Simulation summary

intermetallic Ba2Au6ZnGa [R-3m, rhombohedral] was studied in PET-MAD-S 1.6 (machine-learned potential), where its c44 equals 20.66 GPa, its Poisson's ratio (Voigt–Reuss–Hill average) equals 0.377, its longitudinal wave speed cL in a polycrystal equals 2.988 km/s, its shear sound speed (polycrystalline) equals 1.328 km/s and its ΘD (elastic) equals 154.2 K.